## amorphous In-Ga-Zn-O (In:Ga:Zn = 2:3:1), O atom (bonded to 1 In and 2 Ga; 2.47 Å from the defect) at an O vacancy holding one H (charge -1; as H on metal; the missing O was bonded to 2 In and 1 Ga; nearest metals In at 1.6 Å, Ga at 2.4 Å, In at 2.4 Å, Ga at 2.8 Å and Zn at 3.1 Å)
LAK on r2SCAN geometries results
remark: such values missed their lab check; a learned potential made the glass; metals trap two of the electrons, and in HSE06 such forms are almost never as stable as charge +1
¹⁷O quadrupole coupling constant (C_Q): 5.38 MHz

## dissociation of adsorbed SiH2I2 into adsorbed SiH2I and I on CO-precovered Ni/Si-terminated NiSi(111) (8.6 CO/nm²), simulation cell of 1.16 nm² in the surface plane
r2SCAN+rVV10//rev-vdW-DF2 results
remark: the same calculation in rev-vdW-DF2 missed its lab check on clean surfaces' barriers; the surface itself rearranges; it may split as it lands; the layer rearranges into a higher form than its reference, and a lower one may exist
energy barrier for the surface reaction from the adsorbed initial state: 2.48 eV

## the reaction Hf(CH3O)(MeCp)2(CH3)(NH3)* → Hf(CH3O)(MeCp)2(CH3)* + NH3* on Hf/N-terminated HfN(100)
harmonic transition-state theory on rev-vdW-DF2 results
remark: this method missed its lab check on barriers; the barrier may be far too high, as the path may not begin at the reactant's lowest pose; only an estimate, as no saddle converged
base-10 logarithm of the forward reaction rate constant in s⁻¹ at 200 °C: 0.4
base-10 logarithm of the forward reaction rate constant in s⁻¹ at 300 °C: 2.8
base-10 logarithm of the forward reaction rate constant in s⁻¹ at 400 °C: 4.4
log10 of the reverse rate constant in s⁻¹ at 300 °C, per site at unit coverages: 0.7

## PdAl [P213], Al(i) center, lowest-energy non-dumbbell interstitial found, in an open site
RPBE + dilute-defect thermodynamics with r2SCAN vibrations results
remark: not checked against measurements
log10 of the equilibrium defect site fraction (per lattice site) at 400 °C, on-stoichiometry: -22.5
log10 of the equilibrium defect site fraction (per lattice site) at 400 °C, 0.2 at.% Al excess: -18.9
log10 of the equilibrium defect site fraction (per lattice site) at 400 °C, 0.2 at.% Pd excess: -26.1

## InGaZnO4 (amorphous, low density, 5.53 g/cm³), 19 O atoms (those within 4 Å of the defect) at an O vacancy with one H 4.3 Å away (charge +1; as H on metal; the missing O was bonded to 3 Ga and 1 Zn; the metals nearest to the vacant site are Ga at 2.1 Å, Zn at 2.2 Å, Ga at 2.4 Å, Ga at 2.5 Å and Ga at 3.1 Å)
DFT-r2SCAN results
remark: not checked against measurements; a learned potential made the glass; the structure isn't a minimum in HSE06; without the cell's charged background, about 0.2 eV higher per unit of positive charge
initial-state contribution to the mean oxygen 1s binding-energy shift from the same atoms in the absence of the defect: 0.27 eV

## gaseous RhCl2F4
ωB97X-D3(BJ) results
remark: a species has a lower, rearranged form
net dipole moment: 3.29 D

## amorphous In-Zn oxide (In:Zn = 1:5), In atom (bonded to 6 O; 2.70 Å from the defect) at interstitial H (charge +1; as a hydroxyl; nearest metals Zn at 2.4 Å, Zn at 2.4 Å, Zn at 2.5 Å, In at 2.7 Å and Zn at 2.7 Å)
LAK on r2SCAN geometries results
remark: such values missed their lab check, which had only other elements; a learned potential made the glass
¹¹⁵In nuclear quadrupole coupling constant (C_Q): 199 MHz

## tetragonal (P42/nmc) HfO2 co-doped with 6.25 at.% Sr and 6.25 at.% W (cation basis), σ = 0, single SQS configuration, Hf28Sr2W2O64
HSE06 on r2SCAN+rVV10 geometries results
remark: the same calculation in r2SCAN+rVV10 missed its lab check; the tetragonal cell is distorted, and is tetragonal only on average
E − E_Pca2_1: -1.9 meV per formula unit

## amorphous Ga-Zn oxide (Ga:Zn = 5:1), Ga atom (bonded to 5 O; 3.93 Å from the defect) at an O vacancy (charge +2; the missing O was bonded to 2 Ga and 1 Zn; nearest metals Ga at 2.0 Å, Ga at 2.1 Å, Zn at 2.5 Å, Ga at 3.6 Å and Zn at 3.7 Å)
LAK on r2SCAN geometries results
remark: such values missed their lab check; a learned potential made the glass
nuclear quadrupole coupling constant C_Q of ⁷¹Ga: 13.8 MHz

## calcium-doped Hf0.5Zr0.5O2 in the polar Pca2_1 phase, Ca on 6.25% of cation sites with compensating V_O on 3.12% of O sites, Hf15Zr15Ca2O62 SQS (one configuration), (111) film strained biaxially by 0%, collective polarization reversal, anions crossing the cation planes, Pbcm-mediated
DFT-r2SCAN results
remark: not checked against measurements
energy barrier to polarisation reversal, ΔEb: 152.9 meV per formula unit
energy of the switched state referenced to the as-built state, dopants staying on the same sites: 1.3 meV per formula unit
half of the polarisation reversal 2P_s along the c-axis: 65.0 μC/cm2

## TiN(111), with a full layer of NH in the places of the next N, F atom (bonded to Ti of the surface; one of 2 alike) of reacted ClF3 (split into ClF2 (on Ti) and F (on Ti)), coverage 1.08 per nm²
PBEsol ΔSCF on r2SCAN+rVV10 geometries results
remark: its lab check passed, but had no case like this; an idealized termination; other products may be lower
F 1s BE (vs. EF, one-point calibration to experiment): 684.12 eV

## (101)-oriented α-cristobalite SiO2 with surface concentrations of 2.4 × 10¹⁴ OSi(CH3)3/cm² and 2.4 × 10¹⁴ OH/cm², N atom (in a molecule with no bond to the surface; bonded to C and N; accepting an H bond from O) of intact adsorbed 1,2,4-triazole, surface concentration Γ = 0.61 nm⁻²
r2SCAN ΔSCF on r2SCAN+rVV10 geometries results
remark: not checked against measurements; one of several forms of this termination
core-level N 1s binding-energy shift (relative to N bonded to C and N in gaseous triazole): -0.89 eV
initial-state part of the N 1s shift (relative to N bonded to C and N in gaseous triazole): 0.24 eV
final-state (screening) part of the N 1s shift (relative to N bonded to C and N in gaseous triazole): -1.13 eV

## Ru2Al3 [I4/mmm], Ca diffusion via vacancies, occupying the Ru lattice site, associated with a missing Ru atom
optB86b-vdW on r2SCAN geometries results
remark: not checked against measurements; activation energies built on it missed their lab check
barrier to migration parallel to the (001) plane: 3.53 eV
upper bound on the 3D migration barrier: 8.73 eV
maximum saddle-point energy of the dopant-moving jumps, with the lowest dopant–vacancy pair as zero: 3.53 eV

## RuF5* + Al* → AlF* + RuF4* on RuAl(110) (mixed Al/Ru termination)
RPBE//rev-vdW-DF2 results
remark: the top lies below the separated reactants or products
activation barrier with respect to the separately adsorbed reactants: -0.03 eV

## reaction Rh(cyclo[CH2CH2CHCHCH2CHCHCH])(Cp)* → Rh(Cp)* + cyclo[CH2CH2CHCHCH2CHCHCH]* on Rh(211)
harmonic transition-state theory on rev-vdW-DF2 results
remark: this method missed its lab check on barriers; an adsorbate's ring lies on the surface, and has nearly left its metal
base-10 logarithm of the forward reaction rate constant in s⁻¹ at 200 °C: 11.4
base-10 logarithm of the forward reaction rate constant in s⁻¹ at 300 °C: 11.7
base-10 logarithm of the forward reaction rate constant in s⁻¹ at 400 °C: 12.0
log10 of the reverse rate constant in s⁻¹ at 300 °C, per site at unit coverages: 5.0

## molybdenum monophosphide [P-6m2], O hopping between interstitial positions, fastest diffusion direction, nearly isotropic, p(H2O) = p(H2) = 1 bar, assuming a dilute solution and no compound formation
r2SCAN+rVV10 + harmonic transition-state theory on rescaled r2SCAN geometries and vibrations results
remark: not checked against measurements
log10 permeability in atoms/(m·s) at 100 °C: -44.5
log10 permeability in atoms/(m·s) at 400 °C: -15.3
log10 permeability in atoms/(m·s) at 800 °C: -1.7